First-principles data

1. the gas-phase dissociative electron attachment e⁻ + AlMe3(thf) → AlMe2(thf) + CH3⁻, thf: tetrahydrofuran: CCSD(T)//ωB97X-D3(BJ) (remark: not checked against measurements) reaction threshold energy from thermochemistry at 0 K 3.62 eV
2. gas-phase ion-pair formation e⁻ + VCl3(OEt) → VCl2(OEt)⁺ + Cl⁻ + e⁻: CCSD(T)//ωB97X-D3(BJ) (remark: not checked against measurements; some of this molecule's thresholds have a large triples correction) reaction threshold energy from thermochemistry at 0 K 7.95 eV
3. gas-phase dissociative electron attachment e⁻ + Y(NHMe)3 → Y(NHMe)2 + NHMe⁻: ωB97M-V//ωB97X-D3(BJ) (remark: not checked against measurements) reaction threshold energy from thermochemistry at 0 K 3.45 eV
4. gas-phase dissociative ionization e⁻ + MnCp(CO)(CNMe) → MnCp(CNMe)⁺ + CO + 2 e⁻, CNMe: methyl isocyanide: r2SCAN-D4//ωB97X-D3(BJ) (remark: not checked against measurements; a ground state's spin is unsure) reaction threshold energy from thermochemistry at 0 K 6.88 eV
5. gas-phase dissociative electron attachment e⁻ + MnCp(CO)(CNMe) → MnCp(CNMe)⁻ + CO, CNMe: methyl isocyanide: r2SCAN-D4//ωB97X-D3(BJ) (remark: not checked against measurements; a ground state's spin is unsure) reaction threshold energy from thermochemistry at 0 K 1.25 eV
6. the gas-phase dissociative ionization e⁻ + PMe2Ph → PMe2 + Ph⁺ + 2 e⁻: CCSD(T)//ωB97X-D3(BJ) (remark: not checked against measurements) reaction threshold energy from thermochemistry at 0 K 11.86 eV
7. gas-phase dissociative ionization e⁻ + Mo(CO)5(NMe3) → Mo(CO)4(NMe3)⁺ (rearranged) + CO + 2 e⁻: B2GP-PLYP-D3(BJ)//ωB97X-D3(BJ) (remark: not checked against measurements) reaction threshold energy from thermochemistry at 0 K 8.90 eV
8. gas-phase dissociative ionization e⁻ + VH(NHMe)3 → VH(NHMe)2 + NHMe⁺ (rearranged) + 2 e⁻: ωB97M-V//ωB97X-D3(BJ) (remark: not checked against measurements; unsure, as CCSD(T) disagrees) reaction threshold energy from thermochemistry at 0 K 8.94 eV
9. the gas-phase dissociative electron attachment e⁻ + Cu(acac)(thf) → Cu(thf) + acac⁻, acac: acetylacetonato, thf: tetrahydrofuran: ωB97M-V//ωB97X-D3(BJ) (remark: not checked against measurements) reaction threshold energy from thermochemistry at 0 K 1.28 eV
10. gas-phase ion-pair formation e⁻ + Y(NMe2)3 → Y(NMe2)2⁺ + NMe2⁻ + e⁻: PBE0-D3(BJ)//ωB97X-D3(BJ) (remark: not checked against measurements) reaction threshold energy from thermochemistry at 0 K 8.12 eV
11. gas-phase dissociative ionization e⁻ + Te(tBu)Cl → Te(tBu)⁺ + Cl + 2 e⁻: ωB97M-V//ωB97X-D3(BJ) (remark: not checked against measurements) reaction threshold energy from thermochemistry at 0 K 10.70 eV
12. gas-phase formation of a rearranged NiPr2⁺ ion via e⁻ + MoF5(NiPr2) → MoF5 + NiPr2⁺ + 2e⁻: PBE0-D3(BJ)//ωB97X-D3(BJ) (remark: not checked against measurements) reaction threshold energy from thermochemistry at 0 K 6.53 eV
13. the gas-phase dissociative ionization e⁻ + LaCl3(PMe3) → LaCl2(PMe3) + Cl⁺ + 2 e⁻: ωB97M-V//ωB97X-D3(BJ) (remark: not checked against measurements) reaction threshold energy from thermochemistry at 0 K 18.69 eV
14. gas-phase dissociative ionization e⁻ + PtHMe(cod) → PtHMe + cod⁺ + 2 e⁻, cod: 1,5-cyclooctadiene: r2SCAN-D4//ωB97X-D3(BJ) (remark: not checked against measurements) reaction threshold energy from thermochemistry at 0 K 10.99 eV
15. gas-phase dissociative ionization e⁻ + Pt(MeCp)HMe2 → Pt(MeCp)Me2⁺ + H + 2 e⁻: PBE0-D3(BJ)//ωB97X-D3(BJ) (remark: not checked against measurements) reaction threshold energy from thermochemistry at 0 K 9.41 eV
16. gas-phase dissociative electron attachment e⁻ + Cr(CO)4(NMe3) → Cr(CO)4⁻ + NMe3: r2SCAN-D4//ωB97X-D3(BJ) (remark: not checked against measurements) reaction threshold energy from thermochemistry at 0 K -0.44 eV